DFT results

cyclo[C(CH2CH3)CH2CH2CHCHCH]* on Mo(111); detailed balance with unit sticking on RPBE//rev-vdW-DF2 (remark: the same calculation in rev-vdW-DF2 missed its lab check on binding energies); log10(k_d/s⁻¹) for desorption at 200 °C: 10.4; log10(k_d/s⁻¹) for desorption at 300 °C: 11.9; log10(k_d/s⁻¹) for desorption at 400 °C: 12.8
flake-C13 adsorbed on Ru(0001), flake-C13: three fused rings of six bare carbon atoms, around one that they share; rev-vdW-DF2; smallest bond length between C of the adsorbate and Ru of the surface: 1.98 angstrom; maximum C–C bond distance in the adsorbate: 1.49 angstrom
interstitial Co in amorphous Si3N4, charge state q = +2, electron chemical potential at midgap, average over the cells' most stable sites; DFT (r2SCAN) (remark: not checked against measurements; a learned potential made the glass; the guest binds to a flaw of the glass in some cells); E_sol vs. bulk Co: 2.46 eV; insertion energy relative to an isolated Co atom: -2.16 eV
amorphous TiO2 with 4.1×10¹⁴ OH/cm², bis(ethylbenzene)molybdenum adsorbed, 1.46 nm² supercell, gas pressure 10 Pa; transition-state theory on optB88-vdW//r²SCAN+rVV10 (remark: not checked against measurements; an electron probably moves on adsorption; one patch of a glass that a learned potential made; the adsorbed molecule is an ion); base-10 logarithm of the equilibrium fractional coverage of the intact adsorbate at 250 °C, without reactions: 0.0